Calculated properties

* MgCdSn₂As₄ (I-4): DFT-HSE06 calculated smallest direct gap 0.84 eV